Calculated properties

LiPd2Sb (space group Fm-3m, #225) by PBEsol → volume 15.5 Å³/atom